When a (010) slab of CoAuSe4 (P21/c, No. 14) (6.0 Å thick film) is calculated with GGA-PBE, the average nearest-neighbor distance is 2.417 Å, the z_max − z_min of the slab's atomic positions is 4.532 Å and the min. internuclear distance is 2.348 Å.
When a (100) slab of RuNiSi4 (C2/m, No. 12) (6.3 Å thick film) is calculated with GGA-PBE, the average nearest-neighbor distance is 2.351 Å, the z_max − z_min of the slab's atomic positions is 4.551 Å and the min. internuclear distance is 2.325 Å.
We ran GGA-PBEsol on a (100) slab of Ga3As2Sb (Imm2, No. 44) (6.2 Å thick film) and found that its average nearest-neighbor distance is 2.490 Å, its z_max − z_min of the slab's atomic positions is 4.787 Å and its min. internuclear distance is 2.443 Å.
When a (100) slab of FeB-type HfSi (17.0 Å thick film) is calculated with DFT-LDA, the average nearest-neighbor distance is 2.534 Å, the z_max − z_min of the slab's atomic positions is 15.36 Å and the min. internuclear distance is 2.402 Å.
We ran GGA-PBE on a (010) slab of Ta2O5 (Pmmn, No. 59) (6.6 Å thick film) and found that its average nearest-neighbor distance is 1.937 Å, its z_max − z_min of the slab's atomic positions is 4.569 Å and its min. internuclear distance is 1.891 Å.
We ran GGA-PBEsol on a (010) film of WMoSi4 (about 8 Å thick ({001} on the underlying tetragonal axes), with As for the outermost Si) and found that its average nearest-neighbor distance is 2.616 Å, its separation of the outermost nuclei along the surface normal is 6.765 Å and its nearest-neighbor distance between a substituted site and the rest of the film is 2.688 Å.
We ran GGA-PBEsol on a (001) slab of RuNiSi2 (P21, No. 4) (13.7 Å thick film) and found that its average nearest-neighbor distance is 2.357 Å, its z_max − z_min of the slab's atomic positions is 12.10 Å and its min. internuclear distance is 2.326 Å.
We ran GGA-PBE on the (10-10) surface of Al5GaAs6 (P31m) (6.1 Å film) and found that its average nearest-neighbor distance is 2.453 Å, its z_max − z_min of the slab's atomic positions is 4.494 Å and its min. internuclear distance is 2.425 Å.